zinc-blende GaAs (space group F$\bar{4}$3m), Va$_{As}$-Va$_{Ga}$, charge +1, spin 1/2, about Cs symmetry, nucleus: As with 3 Ga at 2.41 to 2.44 Å, 3.63 Å from the atom with the most spin, mean of 2 alike by DD-PBE0 on HSE06 geometries (remark: sensitive to the k-mesh; the isotropic part lacks core polarization) => isotropic part of the ⁷⁵As hyperfine interaction 109 MHz, ⁷⁵As dipolar hyperfine coupling A$_{dip}$ (A∥ = A$_{iso}$ + 2A_dip) 17.6 MHz